DFT results

crystal, system, functional, remark, result
reaction Rh(acac)(CO)2* + O* → Rh(CO)2* + CH3C(O)2CHC(CH3)O* on Rh(100), acac: acetylacetonate, harmonic transition-state theory on optB88-vdW//rev-vdW-DF2, "the same calculation in rev-vdW-DF2 missed its lab check on barriers; only an estimate, as no saddle converged", "log10 of the forward rate constant in s⁻¹ (200 °C, per site at unit coverages) -15.1; log10 of the forward rate constant in s⁻¹ (300 °C, per site at unit coverages) -10.1; log10 of the forward rate constant in s⁻¹ (400 °C, per site at unit coverages) -6.7; log10 of the backward rate constant in s⁻¹ (300 °C, per site at unit coverages) -3.5"
reaction SiH2Cl2* → SiHCl2* + H* on Si-terminated C54-TiSi2(111) precovered with 3.9 (Cp) per nm², simulation cell of 1.82 nm² in the surface plane, harmonic transition-state theory on rev-vdW-DF2, "this method missed its lab check on clean surfaces' barriers; the layer has a lower arrangement that the search missed; the barrier may be too high, as the path starts above the reactants' lowest state; the surface itself rearranges; the layer rearranges into a higher form than its reference, and a lower one may exist; the saddle is mainly another motion than the bond's breaking", "log10 of the forward rate constant in s⁻¹ (200 °C) 0.8; log10 of the forward rate constant in s⁻¹ (300 °C) 2.6; log10 of the forward rate constant in s⁻¹ (400 °C) 3.8; log10 of the reaction probability per collision from the gas (300 °C, if the layer doesn't block it) -10.5"
reaction Mo((CH3)3CN)2(N(CH3)2)2* + H* → Mo((CH3)3CN)2(N(CH3)2)* + HN(CH3)2* on Si-terminated Mo3Si(110), -, harmonic transition-state theory on RPBE//rev-vdW-DF2, "a lower path, on which other bonds change too, may exist", "log10 of the forward rate constant in s⁻¹ (200 °C, per site at unit coverages) 6.3; log10 of the forward rate constant in s⁻¹ (300 °C, per site at unit coverages) 7.8; log10 of the forward rate constant in s⁻¹ (400 °C, per site at unit coverages) 8.8"
reaction Co(tmeda)Cl2* + H* → Co(tmeda)Cl* + HCl* on Co/Si-terminated CoSi2(110), tmeda: tetramethylethylenediamine, harmonic transition-state theory on rev-vdW-DF2, "this method missed its lab check on barriers; the path's real top is probably higher; probably too high; only an estimate, as no saddle converged", "log10 of the forward rate constant in s⁻¹ (200 °C, per site at unit coverages) 5.1; log10 of the forward rate constant in s⁻¹ (300 °C, per site at unit coverages) 7.0; log10 of the forward rate constant in s⁻¹ (400 °C, per site at unit coverages) 8.4; log10 of the backward rate constant in s⁻¹ (300 °C, per site at unit coverages) 9.5"
the reaction Rh(CH2CHCH2)(CO)2* → Rh(CH2CHCH2)(CO)* + CO* on Si-terminated MnP-type RhSi(011) (axes b < a < c) precovered with 7.6 Cl per nm², 1.58 nm² cell, harmonic transition-state theory on optB88-vdW//rev-vdW-DF2, "the same calculation in rev-vdW-DF2 missed its lab check on clean surfaces' barriers; the layer rearranges into a higher form than its reference, and a lower one may exist; may be too fast, as any rise to the separated fragments isn't counted", "log10 of the forward rate constant in s⁻¹ (200 °C) 12.7; log10 of the forward rate constant in s⁻¹ (300 °C) 12.9; log10 of the forward rate constant in s⁻¹ (400 °C) 13.1; log10 of the reaction probability per collision from the gas (300 °C, if the layer doesn't block it) 0.0"
reaction Ni(EtCp)2* → Ni(cyclo[C(CHCH3)CHCHCHCH])(EtCp)* + H* on Ni/Si-terminated NiSi(111) precovered with 2.6 Si per nm², simulation cell of 1.54 nm² in the surface plane, harmonic transition-state theory on RPBE//rev-vdW-DF2, "may be too fast, as any rise to the separated fragments isn't counted", log10 of the forward rate constant in s⁻¹ (200 °C) 5.9; log10 of the forward rate constant in s⁻¹ (300 °C) 7.3; log10 of the forward rate constant in s⁻¹ (400 °C) 8.2; log10 of the reaction probability per collision from the gas (300 °C) -11.0
reaction AlCpCl* → AlCl* + (Cp)* on Al/Rh-terminated RhAl(110), -, harmonic transition-state theory on optB88-vdW//rev-vdW-DF2, "the same calculation in rev-vdW-DF2 missed its lab check on barriers; an adsorbate's ring lies on the surface, and has nearly left its metal", log10 of the forward rate constant in s⁻¹ (200 °C) 11.0; log10 of the forward rate constant in s⁻¹ (300 °C) 11.4; log10 of the forward rate constant in s⁻¹ (400 °C) 11.7
elementary step Al(C2H5)I2* → AlI2* + C2H5* over Al/Cu-terminated η2-CuAl(001) with lattice axes ordered b < c < a, -, harmonic transition-state theory on optB88-vdW//rev-vdW-DF2, the same calculation in rev-vdW-DF2 missed its lab check on barriers, "log10 of the forward rate constant in s⁻¹ (200 °C) 6.5; log10 of the forward rate constant in s⁻¹ (300 °C) 7.5; log10 of the forward rate constant in s⁻¹ (400 °C) 8.2; log10 of the backward rate constant in s⁻¹ (300 °C, per site at unit coverages) 8.2; log10 of the reaction probability per collision from the gas (300 °C) 0.0"
surface reaction MoOCl3_ads → MoOCl2_ads + Cl_ads on Mo(110) with 10.7 × 10¹⁴ cm⁻² of preadsorbed NH, simulation cell of 1.12 nm² in the surface plane, harmonic transition-state theory on optB88-vdW//rev-vdW-DF2, "the same calculation in rev-vdW-DF2 missed its lab check on clean surfaces' barriers; the layer rearranges into a higher form than its reference, and a lower one may exist; it may split as it lands; may be too fast, as any rise to the separated fragments isn't counted", log10 of the forward rate constant in s⁻¹ (200 °C) 8.6; log10 of the forward rate constant in s⁻¹ (300 °C) 9.3; log10 of the forward rate constant in s⁻¹ (400 °C) 9.7
reaction Ru(C2H5)Cp(CO)2* → Ru(cyclo[CCHCHCHCH])(C2H5)(CO)2* + H* on Ru(10-15) precovered with 8.9 CO per nm², simulation cell of 1.69 nm² in the surface plane, harmonic transition-state theory on optB88-vdW//rev-vdW-DF2, "the same calculation in rev-vdW-DF2 missed its lab check on clean surfaces' barriers; the barrier may be far too high, as the path may not begin at the reactant's lowest pose; may be too fast, as any rise to the separated fragments isn't counted", log10 of the forward rate constant in s⁻¹ (200 °C) 2.1; log10 of the forward rate constant in s⁻¹ (300 °C) 4.0; log10 of the forward rate constant in s⁻¹ (400 °C) 5.3
the reaction Pt(CH2CHCH2)2* → Pt(CH2CHCH2)(CH2CHCH)* + H* on Si-terminated PtSi(011) (axes b < a < c) precovered with 5.7 I per nm², 1.58 nm² cell, harmonic transition-state theory on RPBE//rev-vdW-DF2, "the surface itself rearranges; the layer rearranges into a higher form than its reference, and a lower one may exist; an adsorbed state may be short-lived; only an estimate, as no saddle converged; may be too fast, as any rise to the separated fragments isn't counted; the reactant is unbound in this method, so this means little", log10 of the forward rate constant in s⁻¹ (200 °C) 3.3; log10 of the forward rate constant in s⁻¹ (300 °C) 5.1; log10 of the forward rate constant in s⁻¹ (400 °C) 6.3
dissociation of adsorbed CH3CCH3 into CH3CCH2* and H* on Al-terminated Ni2Al3(10-11), -, harmonic transition-state theory on r²SCAN+rVV10//rev-vdW-DF2, the same calculation in rev-vdW-DF2 missed its lab check on barriers, "log10 of the forward rate constant in s⁻¹ (200 °C) 2.8; log10 of the forward rate constant in s⁻¹ (300 °C) 4.6; log10 of the forward rate constant in s⁻¹ (400 °C) 5.9; log10 of the backward rate constant in s⁻¹ (300 °C, per site at unit coverages) 2.9"
bond scission in HCOOH* to give HCO* and OH* on Ir(211) with a pre-existing CO adlayer of density 9.1 nm⁻², simulation cell of 1.09 nm² in the surface plane, harmonic transition-state theory on rev-vdW-DF2, this method missed its lab check on clean surfaces' barriers, "log10 of the forward rate constant in s⁻¹ (200 °C) 1.0; log10 of the forward rate constant in s⁻¹ (300 °C) 3.1; log10 of the forward rate constant in s⁻¹ (400 °C) 4.6; log10 of the backward rate constant in s⁻¹ (300 °C, per site at unit coverages) 6.9; log10 of the reaction probability per collision from the gas (300 °C, if the layer doesn't block it) -9.7"
reaction Hf(CH3O)(MeCp)2* → Hf(MeCp)2* + CH3O* on Hf/N-terminated HfN(100), -, harmonic transition-state theory on rev-vdW-DF2, this method missed its lab check on barriers, "log10 of the forward rate constant in s⁻¹ (200 °C) 2.6; log10 of the forward rate constant in s⁻¹ (300 °C) 4.5; log10 of the forward rate constant in s⁻¹ (400 °C) 5.8; log10 of the backward rate constant in s⁻¹ (300 °C, per site at unit coverages) 5.0"
"WOF4* → WF4* + O* on H-precovered, Si-terminated tetragonal WSi2(112) (7.2 H/nm²)", simulation cell of 1.24 nm² in the surface plane, harmonic transition-state theory on RPBE//rev-vdW-DF2, "DFT didn't follow the whole path; may be too fast, as any rise to the separated fragments isn't counted", "log10 of the forward rate constant in s⁻¹ (200 °C) -8.7; log10 of the forward rate constant in s⁻¹ (300 °C) -5.2; log10 of the forward rate constant in s⁻¹ (400 °C) -2.8; log10 of the reaction probability per collision from the gas (300 °C, if the layer doesn't block it) -22.5"
reaction Nb(CH3)3Cl2* → Nb(CH3)3Cl* + Cl* on Si-terminated NbSi2(10-12) precovered with 3.3 N(CH3)2 per nm², simulation cell of 1.53 nm² in the surface plane, harmonic transition-state theory on rev-vdW-DF2, "this method missed its lab check on clean surfaces' barriers; the layer rearranges into a higher form than its reference, and a lower one may exist; the surface itself rearranges; the search may have missed a lower arrangement of the layer; may be too fast, as any rise to the separated fragments isn't counted", log10 of the forward rate constant in s⁻¹ (200 °C) 11.2; log10 of the forward rate constant in s⁻¹ (300 °C) 11.8; log10 of the forward rate constant in s⁻¹ (400 °C) 12.3